DFT results

Calculations on L21 YbPd$_{2}$Sn with r2SCAN yield an imaginary part of the dielectric constant due to interband transitions at 0.5 eV of 51, an imaginary part of the dielectric constant due to interband transitions at 0.75 eV of 29, an imaginary part of the dielectric constant due to interband transitions at 1 eV of 14, an imaginary part of the dielectric constant due to interband transitions at 1.25 eV of 11, an imaginary part of the dielectric constant due to interband transitions at 1.5 eV of 14 and an imaginary part of the dielectric constant due to interband transitions at 2 eV of 13.